DFT results

DFT-r2SCAN predicts that gold-197 Mössbauer spectra of cubic AuZnGa (space group F-43m, cubic) has a quadrupole splitting (Au) of 0.00 mm/s.

DFT-r2SCAN predicts that the 197Au Mössbauer spectrum of L12 Pd3Au (space group Pm-3m) has a quadrupole splitting (Au) of 0.00 mm/s.

DFT-r2SCAN gives gold-197 Mössbauer spectra of cubic Pd2AuSb (space group Fm-3m, cubic) a quadrupole splitting (Au) of 0.00 mm/s.

DFT-r2SCAN gives gold-197 Mössbauer spectra of cubic BaSrAgAu (space group F-43m, cubic) a quadrupole splitting (Au) of 0.00 mm/s.

DFT-r2SCAN predicts that gold-197 Mössbauer spectra of cubic ScMgRhAu (space group F-43m, cubic) has a quadrupole splitting (Au) of 0.00 mm/s.

DFT-r2SCAN gives the 197Au Mössbauer spectrum of Ca12AuZn6 (space group Im-3) a quadrupole splitting (Au) of 0.00 mm/s.

DFT-r2SCAN predicts that gold-197 Mössbauer spectra of cubic ScMgAuIn (space group F-43m, cubic) has a quadrupole splitting (Au) of 0.00 mm/s.

DFT-r2SCAN predicts that gold-197 Mössbauer spectra of cubic HfAgAu2 (space group Fm-3m, cubic) has a quadrupole splitting (Au) of 0.00 mm/s.

DFT-r2SCAN gives the 197Au Mössbauer spectrum of TiFe4Au (space group F-43m) a quadrupole splitting (Au) of 0.00 mm/s.

DFT-r2SCAN predicts that gold-197 Mössbauer spectra of cubic Li2AuGa (space group F-43m, cubic) has a quadrupole splitting (Au) of 0.00 mm/s.

DFT-r2SCAN gives gold-197 Mössbauer spectra of cubic MgZrCuAu (space group F-43m, cubic) a quadrupole splitting (Au) of 0.00 mm/s.

DFT-r2SCAN gives gold-197 Mössbauer spectra of cubic CaAg4Au (space group F-43m, cubic) a quadrupole splitting (Au) of 0.00 mm/s.

DFT-r2SCAN predicts that the 197Au Mössbauer spectrum of Hf3AuC (space group Pm-3m) has a quadrupole splitting (Au) of 0.00 mm/s.

DFT-r2SCAN gives gold-197 Mössbauer spectra of cubic Y3AuN (space group Pm-3m, cubic) a quadrupole splitting (Au) of 0.00 mm/s.

DFT-r2SCAN gives the 197Au Mössbauer spectrum of RhPdAuBi (space group F-43m) a quadrupole splitting (Au) of 0.00 mm/s.

DFT-r2SCAN gives gold-197 Mössbauer spectra of cubic YMgCuAu (space group F-43m, cubic) a quadrupole splitting (Au) of 0.00 mm/s.